Simulation summary

Sc5Pd2As in Fmmm, no. 69 by HSE06 => electronic DOS in a window of about ±0.4 eV centered on the Fermi energy 0.539 states/eV per atom
Nb2Mn3Al in P63/mmc, no. 194 by r2SCAN => electronic DOS in a window of about ±0.4 eV centered on the Fermi energy 0.924 states/eV per atom, near-E_F spin polarization 36.21 %, largest on-site spin moment 1.363 μ_B
Co3NiS8 in C2/m, no. 12 by LDA => electronic DOS in a window of about ±0.4 eV centered on the Fermi energy 0.665 states/eV per atom
Cd6Te5Se in I222, no. 23 by LDA => electronic DOS in a window of about ±0.4 eV centered on the Fermi energy 0.058 states/eV per atom
RhPtGe2 in Pmn21, no. 31, Ag substituting for Rh (Ag_{Rh}), 1/8 substitution by r2SCAN+rVV10 => electronic DOS in a window of about ±0.4 eV centered on the Fermi energy 0.251 states/eV per atom
211 MAX phase vanadium aluminum carbide, Li substituting for Al (Li_{Al}), 1/8 substitution by PBEsol => electronic DOS in a window of about ±0.4 eV centered on the Fermi energy 0.558 states/eV per atom
Ag7Cu in I4/mmm, no. 139, neutral vacancy on the Cu sublattice (V_{Cu}), supercell size: 32 atoms by HSE06 => electronic DOS in a window of about ±0.4 eV centered on the Fermi energy 0.238 states/eV per atom
HfTaFe4 in F-43m, no. 216, Nb substituting for Ta (Nb_{Ta}), 25% Nb-doped by HISS => electronic DOS in a window of about ±0.4 eV centered on the Fermi energy 0.326 states/eV per atom, near-E_F spin polarization 72.70 %, net magnetic moment of the simulation cell (spin only) 35.81 μ_B, largest on-site spin moment 3.123 μ_B
Mn3Fe4 in R3, no. 146 by PBEsol => electronic DOS in a window of about ±0.4 eV centered on the Fermi energy 1.363 states/eV per atom, near-E_F spin polarization 40.34 %, largest on-site spin moment 2.091 μ_B
BaAgAl2 in C2/m, no. 12 by HSE06 => electronic DOS in a window of about ±0.4 eV centered on the Fermi energy 0.588 states/eV per atom
Sc6Sb2P in P-62m, neutral Sb vacancy, 27-atom cell by HSE06 (remark: doubtful: the average over energy may be far from the value at the Fermi level itself, and can even change the other way) => electronic DOS in a window of about ±0.4 eV centered on the Fermi energy 0.712 states/eV per atom
low-temperature orthorhombic La2NiO4, Pb substituting for La (Pb_{La}), 12.5% Pb-doped by optB86b-vdW => electronic DOS in a window of about ±0.4 eV centered on the Fermi energy 0.218 states/eV per atom, near-E_F spin polarization -29.22 %